Compound & Space group & Case & Theory & Mean electron effective mass [electron masses] \\
\hline
cubic double perovskite GaSr₂SbO₆ & - & (110) plane strained biaxially by +2% & PW91 & 0.18 \\
MoWTe4 & P-6m2 & - & rev-vdW-DF2 & 0.46 \\